Simulation summary

According to r2SCAN+rVV10, 2H-MoTe₂ (space group P63/mmc) with O replacing 2.08% of the Te atoms (5.4×10²⁰ cm⁻³) (bulk layered crystal, periodic array of neutral dopants, at the undoped r2SCAN+rVV10 lattice, site symmetry 3m) (remark: not checked against measurements) has a mean O nearest-neighbour bond length of 2.066 Å, a displacement of the O atom from its ideal lattice site of 0.89 Å and an average distance from the original host atom to its nearest neighbors before substitution of 2.722 Å.